{"compound": "Pd₅Ag₂Te (palladium silver telluride)", "space_group": "I4mm", "method": "HISS", "density of states N(E) averaged over approximately E_F ± 0.2 eV [states/eV per atom]": 0.222}